Task: estimate the r2SCAN+rVV10 result for a single Ga atom adsorbed on clean orthorhombic NiSi(010) (Pnma axes, b shortest) (remark: probably depends on the cell's size; the thin slab distorts; the surface is metastable, as it has a lower form).
Answer: nearest Si neighbor distance in the transition-state geometry of the most favorable hop 2.37 Å, height above the topmost atom of the clean surface at the saddle point of the lowest-barrier hop 1.40 Å, Bader charge in the transition state (TS) of the easiest hop 0.21 e and adatom spin moment magnitude (Hirshfeld) at the lowest-barrier hopping saddle point 0.00 μB